Computed values

- intermetallic CaPt4In2Sn [R-3m]: DFT (PBEsol) B_0 125 GPa
- Pb2Cd2SSe3 [Cm]: MACE-MPA-0 (machine-learned potential) B_0 49 GPa